First-principles data

PtS₂Se₂Sn [C2/m, monoclinic] / HSE06+D3 / computed band gap 1.40 eV
Ba2Ag3Se2S2 [I4/mmm], (100) surface, 9.5 Å film / hybrid DFT (HSE06) / computed band gap 0.00 eV
CaBi2O4 [C2/m] / hybrid DFT (HSE06) / computed band gap 2.98 eV
CaMg₂S₃ [P3̄m1, trigonal] / N12 / computed band gap 2.78 eV